First-principles data

- SnO2 (space group P6322): HSE volumetric mass density 3.368 g/cm³, average nearest-neighbor distance 1.920 angstrom, length of lattice vector a 5.788 angstrom, unit cell dimension c 10.25 angstrom, mean bond length at the Sn site for 4-fold coordination 1.926 angstrom [experimental value: SnO2 (cassiterite, P42/mnm): density = 6.993 g/cm³]
- AlGa3Mg4S10 (space group Cm): r2SCAN+D3(BJ) volumetric mass density 3.059 g/cm³, average nearest-neighbor distance 2.328 angstrom, length of lattice vector a 30.98 angstrom, b 3.679 angstrom, unit cell dimension c 6.363 angstrom, cell angle beta (conventional cell) 101.8 °
- Hg8S3SeTe4 (space group C2): r²SCAN volumetric mass density 7.658 g/cm³, average nearest-neighbor distance 2.656 angstrom, length of lattice vector a 8.904 angstrom, b 12.53 angstrom, unit cell dimension c 8.904 angstrom, cell angle beta (conventional cell) 90.01 °
- In2MgO6Si (space group I4/m): r²SCAN volumetric mass density 6.264 g/cm³, average nearest-neighbor distance 1.874 angstrom, length of lattice vector a 5.276 angstrom, unit cell dimension c 7.199 angstrom, mean bond length at the In site for 12-fold coordination 2.631 angstrom
- Al2Co6NbRh6Ta (space group Imm2): r²SCAN volumetric mass density 10.51 g/cm³, average nearest-neighbor distance 2.555 angstrom, length of lattice vector a 5.326 angstrom, b 8.400 angstrom, unit cell dimension c 9.176 angstrom, mean bond length at the Ta site for 12-fold coordination 2.643 angstrom
- Mo5NbTaTi (space group Fmm2): r²SCAN volumetric mass density 10.31 g/cm³, average nearest-neighbor distance 2.741 angstrom, mean bond length at the Nb site for 8-fold coordination 2.766 angstrom, mean bond length at the Ti site for 8-fold coordination 2.766 angstrom
- TaNbPdS6 (space group Cm): r2SCAN+D3(BJ) volumetric mass density 5.469 g/cm³, average nearest-neighbor distance 2.399 angstrom, length of lattice vector a 11.82 angstrom, b 3.277 angstrom, unit cell dimension c 9.953 angstrom, cell angle beta (conventional cell) 115.5 °
- Zn2In4SeS7 (space group Pm): rev-vdW-DF2 volumetric mass density 4.498 g/cm³, average nearest-neighbor distance 2.467 angstrom, length of lattice vector a 6.772 angstrom, b 3.911 angstrom, unit cell dimension c 12.65 angstrom, cell angle beta (conventional cell) 100.3 °